Simulation summary

Q: What does optB86b-vdW on r2SCAN geometries give for rhenium diffusing interstitially in tetragonal CNTi<sub>2</sub> (I4<sub>1</sub>/amd) (an ordered alloy) (remark: not checked against measurements)?
A: The activation energy for migration in the [100] direction is 1.15 eV, the migration barrier in all three dimensions is 1.39 eV and the dissolution energy of Re at the rate-limiting saddle point (reference: bulk rhenium) is 11.07 eV.

Task: estimate the DFT-r2SCAN result for vanadium diffusing interstitially in cubic tungsten mononitride (WN) (Pm-3m) (remark: not checked against measurements; a lower path may be missing).
Answer: migration barrier in all three dimensions 6.79 eV and dissolution energy of V at the rate-limiting saddle point (reference: bulk vanadium) 5.09 eV

Q: What does optB86b-vdW on r2SCAN geometries give for bismuth diffusing by the vacancy mechanism in cubic trimolybdenum silicide (Mo<sub>3</sub>Si) (Pm-3n) (on Mo's site, paired with a vacancy of Mo) (remark: not checked against measurements; an upper bound; activation energies built on it missed their lab check)?
A: The activation energy for migration in the [010] direction is 3.54 eV, the upper-bound activation energy for migration in three dimensions is 3.59 eV and the energy of the highest solute–vacancy exchange transition state above the lowest-energy solute–vacancy pair is 2.07 eV.

Task: estimate the PBEsol on r2SCAN geometries result for silver diffusing by the vacancy mechanism in cubic platinum dialuminide (PtAl<sub>2</sub>) (Fm-3m) (on Al's site, paired with a vacancy of Al) (remark: not checked against measurements; activation energies built on it missed their lab check).
Answer: migration barrier in all three dimensions 0.90 eV and energy of the highest solute–vacancy exchange transition state above the lowest-energy solute–vacancy pair 0.59 eV

Task: estimate the HSE06 on r2SCAN geometries result for nickel diffusing by the vacancy mechanism in hexagonal hafnium diboride (HfB<sub>2</sub>) (P6/mmm) (on Hf's site, paired with a vacancy of Hf) (remark: not checked against measurements; a lower path may be missing; a hybrid on so coarse a k-mesh is unreliable in a metal; activation energies built on it missed their lab check).
Answer: E<sub>m</sub> in the (001) plane 4.47 eV and energy of the highest solute–vacancy exchange transition state above the lowest-energy solute–vacancy pair 4.47 eV

Q: What does PBEsol on r2SCAN geometries give for iridium diffusing by the vacancy mechanism in hexagonal niobium diboride (NbB<sub>2</sub>) (P6/mmm) (on Nb's site, paired with a vacancy of Nb) (remark: not checked against measurements; an upper bound; activation energies built on it missed their lab check)?
A: The E<sub>m</sub> in the (001) plane is 4.82 eV, the upper-bound activation energy for migration in three dimensions is 8.03 eV and the energy of the highest solute–vacancy exchange transition state above the lowest-energy solute–vacancy pair is 1.67 eV.

Q: What does RPBE give for diffusion of the interstitial N in bulk fluorite NiSi2 (remark: not checked against measurements)?
A: The migration barrier E<sub>m</sub> is 0.33 eV.

Task: estimate the DFT-r2SCAN result for diffusion of the pair of substitutional Si and a vacancy on Ru sites along the Σ5 (210)[001] symmetric tilt grain boundary in CsCl-type RuAl (remark: not checked against measurements).
Answer: migration barrier E<sub>m</sub>, [001] direction 2.51 eV

Q: What does DFT-HSE06 give for diffusion of scandium-site tin via scandium vacancies in bixbyite scandium sesquioxide (path: the lowest for long-range travel, charge -2) (remark: not checked against measurements)?
A: The diffusion barrier is 2.89 eV.

Q: What does RPBE on r2SCAN geometries give for bismuth diffusing by the vacancy mechanism in cubic gold (Au) (Fm-3m) (on Au's site, paired with a vacancy of Au) (remark: not checked against measurements)?
A: The migration barrier in all three dimensions is 0.43 eV, the energy of the highest solute–vacancy exchange transition state above the lowest-energy solute–vacancy pair is 0.39 eV and the solute–vacancy binding energy (positive = attractive) is 0.18 eV.

Task: estimate the DFT-PBEsol result for a vacancy on the Nb sublattice at the Nb/Si-terminated (11-20) facet of NbSi<sub>2</sub> (C40) (ideal cut, lowest-energy termination) (remark: the same calculation in r2SCAN missed its lab check on pure metals' adatoms; a lower path may exist; may not be converged with the cell's size; this ideal face wouldn't be stable in equilibrium).
Answer: hopping barrier along [001] 3.74 eV, E<sub>f</sub> + E<sub>m</sub>, diffusion ∥ [001], stoichiometric, 300 °C 4.12 eV, barrier height for migration crosswise to [001] 2.23 eV and diffusion activation energy Q = E<sub>f</sub> + E<sub>m</sub> across [001], stoichiometric crystal at 300 °C 2.61 eV

Task: estimate the DFT-r2SCAN result for magnesium diffusing by the vacancy mechanism in cubic RuTi (Pm-3m) (on Ru's site, paired with a vacancy of Ru) (remark: not checked against measurements; an upper bound; activation energies built on it missed their lab check).
Answer: migration barrier in all three dimensions 4.31 eV and energy of the highest solute–vacancy exchange transition state above the lowest-energy solute–vacancy pair 3.48 eV